Calculated properties

gaseous SeH(NCO), name: hydrido(isocyanato)selenium by G0W0@ωB97X-D3(BJ)//ωB97X-D3(BJ) -> ionization energy of occupied level 1, counted from the highest, degenerate levels grouped 9.3 eV, ionization energy of occupied level 2, counted from the highest, degenerate levels grouped 11.5 eV, ionization energy of occupied level 3, counted from the highest, degenerate levels grouped 12.4 eV, ionization energy of occupied level 4, counted from the highest, degenerate levels grouped 14.3 eV, ionization energy of occupied level 5, counted from the highest, degenerate levels grouped 16.1 eV, ionization energy of occupied level 6, counted from the highest, degenerate levels grouped 16.2 eV
gaseous Cu(MeCp)2, name: bis(methylcyclopentadienyl)copper by G0W0@ωB97X-D3(BJ)//ωB97X-D3(BJ) (remark: not checked against measurements) -> ionization energy of occupied level 1, counted from the highest, degenerate levels grouped 7.0 eV, ionization energy of occupied level 2, counted from the highest, degenerate levels grouped 7.3 eV, ionization energy of occupied level 3, counted from the highest, degenerate levels grouped 7.8 eV, ionization energy of occupied level 4, counted from the highest, degenerate levels grouped 8.3 eV, ionization energy of occupied level 5, counted from the highest, degenerate levels grouped 8.3 eV, ionization energy of occupied level 6, counted from the highest, degenerate levels grouped 8.6 eV
gaseous AlH3(OMe2), name: (dimethyl ether)trihydridoaluminium by G0W0@ωB97X-D3(BJ)//ωB97X-D3(BJ) -> ionization energy of occupied level 1, counted from the highest, degenerate levels grouped 10.3 eV
gaseous TeCl(OSiMe3), name: chloro(trimethylsiloxo)tellurium by G0W0@ωB97X-D3(BJ)//ωB97X-D3(BJ) -> ionization energy of occupied level 1, counted from the highest, degenerate levels grouped 8.2 eV
gaseous AlH2(OSiH3), name: dihydrido(siloxo)aluminium by G0W0@ωB97X-D3(BJ)//ωB97X-D3(BJ) -> ionization energy of occupied level 1, counted from the highest, degenerate levels grouped 11.1 eV
gaseous GaBr2I, name: dibromoiodogallium by G0W0@ωB97X-D3(BJ)//ωB97X-D3(BJ) -> ionization energy of occupied level 1, counted from the highest, degenerate levels grouped 10.4 eV
gaseous GaCl2(OH), name: dichloro(hydroxo)gallium by G0W0@ωB97X-D3(BJ)//ωB97X-D3(BJ) -> ionization energy of occupied level 1, counted from the highest, degenerate levels grouped 12.1 eV
gaseous GaMe(SH), name: methyl(sulfanyl)gallium by G0W0@ωB97X-D3(BJ)//ωB97X-D3(BJ) (remark: not checked against measurements) -> ionization energy of occupied level 1, counted from the highest, degenerate levels grouped 7.7 eV, ionization energy of occupied level 2, counted from the highest, degenerate levels grouped 9.8 eV, ionization energy of occupied level 3, counted from the highest, degenerate levels grouped 10.2 eV, ionization energy of occupied level 4, counted from the highest, degenerate levels grouped 10.8 eV, ionization energy of occupied level 5, counted from the highest, degenerate levels grouped 12.6 eV, ionization energy of occupied level 6, counted from the highest, degenerate levels grouped 13.1 eV